Relaxed structures from a DFT study of the gas-phase oxidative addition Rh(Me-amd)(CO)2 + HBr → RhH(Me-amd)Br(CO)2; Me-amd: N,N'-dimethylacetamidinate

They can include metastable forms and fragments. Learned potentials proposed many of the starting structures.

A free molecule (1 Br, 6 C, 10 H, 2 N, 2 O and 1 Rh atoms, singlet), relaxed in ωB97X-D3(BJ):
22
pbc="F F F"
Rh 1.052 -1.109 0.063
Br -1.289 -2.155 0.354
C -0.113 0.771 2.333
H 0.701 0.602 3.054
H -0.931 0.064 2.553
H -0.481 1.798 2.482
N 0.395 0.586 0.992
C -0.245 0.978 -0.103
C -1.41 1.916 -0.137
H -1.345 2.658 0.67
H -2.332 1.329 0.001
H -1.47 2.44 -1.099
N 0.247 0.324 -1.149
C -0.441 0.189 -2.413
H -0.851 1.154 -2.749
H 0.272 -0.154 -3.178
H -1.264 -0.543 -2.345
C 1.719 -2.106 1.569
O 2.077 -2.664 2.486
C 1.526 -2.449 -1.236
O 1.766 -3.218 -2.031
H 2.417 -0.412 -0.116
